m-HfO2(-111) surface, adsorbate-free, reaction AlMe2(OiPr) → AlMe(OiPr)* + Me* (dissociative adsorption), simulation cell of area 1.31 nm² by r2SCAN+rVV10 → TS bond length of the new Al-O bond 1.77 angstrom, TS bond length of the new C-Hf bond 2.38 angstrom, saddle-point distance R(Al···C) of the bond broken in the reaction 2.39 angstrom